Computed values

r2SCAN run on Sr2SbBr (R-3m, No. 166), neutral Sb vacancy, 28-site supercell, all Δμ = 0 relative to the elemental phases (remark: doubtful) finished: ΔE_f = 3.89 eV
r2SCAN run on NbRuCo(10-10) surface (P63/mmc, No. 194), 14.5 Å thick (remark: doubtful) finished: work function φ = 3.90 eV
PET-OMat-S (machine-learned potential) run on MgTi5 (P-6m2), neutral Ti vacancy (site 2 of 3), 24-atom cell, Ti-rich finished: ΔE_f = 2.13 eV
PBEsol run on Mn2CuAs2O8 (P-1) finished: VRH shear modulus G = 26.41 GPa, VRH Young's modulus = 70.72 GPa, largest atomic spin magnetic moment = 3.889 μB, Hill-averaged Poisson ratio = 0.339, longitudinal acoustic velocity (polycrystalline average) = 4.842 km/s, polycrystalline shear wave velocity = 2.391 km/s
PET-OMat-S (machine-learned potential) run on AgSn2Sb(11-20) surface (R-3m, No. 166), 6.3 Å thick (remark: doubtful: the cell's symmetry or starting geometry may have kept it from a lower structure) finished: E_surf = 0.44 J/m2
r2SCAN run on BaGa2Ge2(10-11) surface (P-3m1, No. 164), 13.4 Å thick finished: DOS within ~0.2 eV of E_F = 0.105 states/eV per atom
r2SCAN run on Heusler ZrCu2In(110) surface, 9.0 Å thick finished: E_surf = 1.58 J/m2
r2SCAN run on SrAuSbTe3 (P21/m, No. 11) finished: m_e* = 0.25 mₑ